Mg$_3$Cd$_3$Se$_2$Te$_4$ (P3m1) was studied in DFT-HSE06, where its calculated widest gap near the Fermi level equals 1.745 eV and its calculated gap between filled and empty levels equals 1.745 eV.
A Co substitutional on Cu (Co$_\text{Cu}$) in stannite copper zinc germanium selenide (1 in 8) was studied in DFT-HSE06 (remark: doubtful: the moment doesn't fit the electron count, so bands are partly filled on this k-mesh), where its calculated widest gap near the Fermi level equals 0.695 eV, its calculated gap between filled and empty levels equals 0.000 eV, its net spin moment of the cell equals 2.75 μB and its largest spin moment on one atom equals 2.496 μB. In the lab, undoped Cu2ZnGeSe4 (tetragonal) shows a band gap of 1.63 eV.
Within r2SCAN50, a Lu substitutional on Y (Lu$_\text{Y}$) in Y$_6$IrO$_{12}$ (R-3) (1 in 12) (remark: doubtful) is found to have a calculated widest gap near the Fermi level of 5.681 eV.
Pb substituting for Ge in CdIn2GeAs4 (I-42m) (1 in 4) was studied in DFT-HSE06, where its calculated widest gap near the Fermi level equals 0.219 eV and its calculated gap between filled and empty levels equals 0.219 eV.